Q: What does PBEsol give for AlNiPt2 [P4/mmm]?
A: The electronic DOS in a window of about ±0.4 eV centered on the Fermi energy is 0.764 states/eV per atom, the spin polarization near EF is -11.40 %, the Γ-point frequency of the computational cell's topmost phonon branch is 305.0 1/cm and the largest atomic spin magnetic moment is 0.299 μB.

Q: What does r2SCAN give for MoTeS4 [P2/m]?
A: The electronic DOS in a window of about ±0.4 eV centered on the Fermi energy is 0.200 states/eV per atom, the spin polarization near EF is 95.56 % and the largest atomic spin magnetic moment is 1.868 μB.

Task: estimate the r2SCAN result for HfVZnGa [F222].
Answer: electronic DOS in a window of about ±0.4 eV centered on the Fermi energy 0.646 states/eV per atom and Γ-point frequency of the computational cell's topmost phonon branch 248.9 1/cm

Task: estimate the rVV10 result for WOF3 [Cmcm].
Answer: electronic DOS in a window of about ±0.4 eV centered on the Fermi energy 0.589 states/eV per atom

Task: estimate the LDA result for Ag2InO4 [I41/a].
Answer: electronic DOS in a window of about ±0.4 eV centered on the Fermi energy 0.467 states/eV per atom

Q: What does LDA give for TiAg [P4/mmm]?
A: The electronic DOS in a window of about ±0.4 eV centered on the Fermi energy is 1.243 states/eV per atom and the Γ-point frequency of the computational cell's topmost phonon branch is 261.8 1/cm.

Task: estimate the PBEsol result for AgSbSn [Pmc21].
Answer: electronic DOS in a window of about ±0.4 eV centered on the Fermi energy 0.393 states/eV per atom, Γ-point frequency of the computational cell's topmost phonon branch 122.1 1/cm, isotropically averaged Drude plasma energy 6.530 eV and direction-averaged ρλ 12.23 10⁻¹⁶ Ω m²

Task: estimate the PBEsol result for Nb4Au [Fmmm].
Answer: electronic DOS in a window of about ±0.4 eV centered on the Fermi energy 0.905 states/eV per atom and Γ-point frequency of the computational cell's topmost phonon branch 240.1 1/cm

Task: estimate the r2SCAN+D3(BJ)-ATM result for Rh5Zn [P4/mmm].
Answer: electronic DOS in a window of about ±0.4 eV centered on the Fermi energy 1.179 states/eV per atom

Task: estimate the vdW-DF-cx result for ordered Hf0.75Zr0.25Pb2 [Cm].
Answer: electronic DOS in a window of about ±0.4 eV centered on the Fermi energy 0.462 states/eV per atom

Q: What does PBEsol give for ordered Mg0.5Cd1.5InBi [Fmmm]?
A: The electronic DOS in a window of about ±0.4 eV centered on the Fermi energy is 0.428 states/eV per atom and the Γ-point frequency of the computational cell's topmost phonon branch is 178.6 1/cm.

Q: What does WC give for V3CrW2 [Amm2]?
A: The electronic DOS in a window of about ±0.4 eV centered on the Fermi energy is 0.936 states/eV per atom.

Task: estimate the r2SCAN result for Ba3Sc2ZrSO8 [C2/m].
Answer: electronic DOS in a window of about ±0.4 eV centered on the Fermi energy 0.518 states/eV per atom and Γ-point frequency of the computational cell's topmost phonon branch 730.9 1/cm

Q: What does PBEsol+SOC give for TaPd2 [Cmcm]?
A: The electronic DOS in a window of about ±0.4 eV centered on the Fermi energy is 0.589 states/eV per atom.

Task: estimate the r2SCAN result for VTaO4 [F222] (remark: not the ground state).
Answer: electronic DOS in a window of about ±0.4 eV centered on the Fermi energy 0.320 states/eV per atom, Γ-point frequency of the computational cell's topmost phonon branch 913.5 1/cm and largest atomic spin magnetic moment 1.570 μB

Task: estimate the r2SCAN result for Ca2Mg3Ga [R-3m].
Answer: electronic DOS in a window of about ±0.4 eV centered on the Fermi energy 0.565 states/eV per atom

Q: What does HISS give for Ca3Mg3La4 [P2/m] (remark: doubtful: the cells may differ in a second way, such as a distortion that only some of them made, so their differences needn't come from the stated change)?
A: The electronic DOS in a window of about ±0.4 eV centered on the Fermi energy is 0.942 states/eV per atom.

Task: estimate the HSE06 result for Ca2Zn [I4/mcm] (remark: doubtful).
Answer: electronic DOS in a window of about ±0.4 eV centered on the Fermi energy 0.655 states/eV per atom

Task: estimate the LDA+SOC result for Cd3FeCu2O6 [C2/m].
Answer: electronic DOS in a window of about ±0.4 eV centered on the Fermi energy 0.312 states/eV per atom, largest atomic spin magnetic moment 2.614 μB and largest absolute orbital contribution to an atom's magnetic moment 0.083 μB

Q: What does LDA give for ZrSn3Te8 [P2/m]?
A: The electronic DOS in a window of about ±0.4 eV centered on the Fermi energy is 0.681 states/eV per atom.

Q: What does mTASK give for Nb2TiSnS8 [P-1]?
A: The electronic DOS in a window of about ±0.4 eV centered on the Fermi energy is 0.386 states/eV per atom.

Q: What does r2SCAN give for BaSrLa2Au4Sn4 [C2/m]?
A: The electronic DOS in a window of about ±0.4 eV centered on the Fermi energy is 0.477 states/eV per atom and the Γ-point frequency of the computational cell's topmost phonon branch is 163.9 1/cm.

Q: What does r2SCAN give for LiLuZn [P-62m]?
A: The electronic DOS in a window of about ±0.4 eV centered on the Fermi energy is 0.729 states/eV per atom.

Q: What does PBEsol give for V6Mo3AlZn2 [Immm]?
A: The electronic DOS in a window of about ±0.4 eV centered on the Fermi energy is 1.000 states/eV per atom, the G_VRH is 48.08 GPa, the VRH Young's modulus is 133.4 GPa, the Γ-point frequency of the computational cell's topmost phonon branch is 367.0 1/cm, the enthalpy of mixing ΔH_mix from the Fm-3m end members V2MoAl and V2MoZn is -1.067 meV per atom and the Hill-averaged Poisson ratio is 0.387.

Task: estimate the PBEsol result for NiPt2Au9 [C2/m] (+3% biaxial strain in the (001) plane).
Answer: electronic DOS in a window of about ±0.4 eV centered on the Fermi energy 0.576 states/eV per atom, E(ε) − E(0) 16.72 meV per atom and average in-plane normal stress (+ tensile, − compressive) 5.129 GPa

Q: What does r2SCAN give for Y3Bi5O4 [C2]?
A: The electronic DOS in a window of about ±0.4 eV centered on the Fermi energy is 0.322 states/eV per atom.

Q: What does LDA give for ordered Zr0.75Ti1.25N [Imm2]?
A: The electronic DOS in a window of about ±0.4 eV centered on the Fermi energy is 0.564 states/eV per atom.

Task: estimate the r2SCAN+SOC result for Mg2HfIn [C2/m].
Answer: electronic DOS in a window of about ±0.4 eV centered on the Fermi energy 0.405 states/eV per atom

Task: estimate the r2SCAN+D3(BJ)+SOC result for ScAu4Zn [P-1].
Answer: electronic DOS in a window of about ±0.4 eV centered on the Fermi energy 0.359 states/eV per atom

Task: estimate the mBEEF result for CaNiAgSi2 [F222].
Answer: electronic DOS in a window of about ±0.4 eV centered on the Fermi energy 0.489 states/eV per atom

Task: estimate the PBEsol result for Sc2Ni5RhB4 [Cmmm].
Answer: electronic DOS in a window of about ±0.4 eV centered on the Fermi energy 0.527 states/eV per atom, G_VRH 123.5 GPa, VRH Young's modulus 313.0 GPa, Γ-point frequency of the computational cell's topmost phonon branch 716.8 1/cm, Hill-averaged Poisson ratio 0.267 and polycrystalline longitudinal elastic wave velocity vl 7.494 km s⁻¹

Task: estimate the SCAN result for ZrW2N3 [R32].
Answer: electronic DOS in a window of about ±0.4 eV centered on the Fermi energy 0.350 states/eV per atom